Calculated properties

Q: What does HSE give for the (Si_Hf + S_O) complex in monoclinic hafnium oxide (No. 14) (charge +1, spin 1/2, on the O site with 4 Hf at a mean 2.20 Å, about C1 symmetry, nucleus: O with 3 Hf at 2.04 to 2.14 Å, 5.04 Å from the atom with the most spin) (remark: this charge is never the stable one)?
A: The ¹⁷O principal hyperfine coupling constant (smallest in magnitude) is -0.25 MHz, the principal component of A(¹⁷O) with the second-largest magnitude is -0.35 MHz, the ¹⁷O HFC principal value Aii (greatest in magnitude) is -9.66 MHz and the core-polarisation term of the isotropic ¹⁷O HFCC is 2.50 MHz.

Task: estimate the HSE result for the (Mg_Al + Hf_Al) complex in theta-alumina (charge -1, spin 1/2, on the Al site with 6 O at a mean 1.93 Å and the Al site with 6 O at a mean 1.93 Å, about C1 symmetry, nucleus: O with 3 Al at 1.78 to 1.83 Å, 3.18 Å from the atom with the most spin).
Answer: ¹⁷O principal hyperfine coupling constant (smallest in magnitude) -90.7 MHz, principal component of A(¹⁷O) with the second-largest magnitude -91.8 MHz, ¹⁷O HFC principal value Aii (greatest in magnitude) -119 MHz and core-polarisation term of the isotropic ¹⁷O HFCC 5.65 MHz

Q: What does HSE give for the (Y_Hf + Al_Zr) complex in HZO (No. 7) (polar orthorhombic phase, Hf and Zr in alternate (001) planes, charge -1, spin 1/2, about C1 symmetry, nucleus: O with 1 Al at 2.00 Å, 1 Zr at 2.06 Å and 1 Hf at 2.17 Å, 2.47 Å from the atom with the most spin) (remark: this charge is never the stable one)?
A: The ¹⁷O principal hyperfine coupling constant (smallest in magnitude) is -5.61 MHz, the principal component of A(¹⁷O) with the second-largest magnitude is -6.02 MHz, the ¹⁷O HFC principal value Aii (greatest in magnitude) is -55.4 MHz and the core-polarisation term of the isotropic ¹⁷O HFCC is 13.8 MHz.

Task: estimate the HSE result for the (C_O + Al_Zr) complex in monoclinic zirconia (charge 0, spin 1/2, on the O site with 3 Zr at a mean 2.09 Å, about C1 symmetry, nucleus: O with 4 Zr at 2.12 to 2.37 Å, 2.84 Å from the atom with the most spin) (remark: this charge is never the stable one).
Answer: ¹⁷O principal hyperfine coupling constant (smallest in magnitude) -6.85 MHz, principal component of A(¹⁷O) with the second-largest magnitude -7.05 MHz, ¹⁷O HFC principal value Aii (greatest in magnitude) -14.6 MHz and core-polarisation term of the isotropic ¹⁷O HFCC 1.71 MHz